First-principles data

| Crystal | Symmetry | Case | Theory | Remark | Computed band gap Eg [eV] |
|---|---|---|---|---|---|
| ordered Cu2HgSiTe2.5S1.5 | P1 | - | r2SCAN0 | - | 2.0 |
| Lu2Cu2O5 | C2/m | - | HSE06 | - | 0.0 |
| AlTe2Y6 (10-10) | P-62m | film 7.1 angstroms in thickness | HSE06 | - | 0.0 |
| ferrous dititanate (FeTi2O5) | Cmcm | (001) surface, film 15.0 angstroms in thickness | PBEsol+DMFT | - | 1.1 |
| I6KLaLiNa | R3 | - | HSE06 | - | 4.7 |
| Au2SbTe | R-3m | - | PBEsol | - | 0.0 |
| Pd2Au | C2/c | (001) surface, 9.2 Å film | LDA | - | 0.0 |
| V2MoO6 | P42/mnm | (101) surface, 8.1 Å film | HSE06 | - | 0.4 |
| SrCd2 | - | (110) film, about 11 Å thick, with Ag for the outermost Cd | WC | - | 0.0 |
| Sc4CSeS2 | I4/mmm | - | LDA | - | 0.0 |
| FeRh4 (001) | I4/mmm | film 9.2 angstroms in thickness | PBEsol | not the ground state | 0.0 |
| C8CoRu3Sc4 | I-42m | - | HISS | - | 0.0 |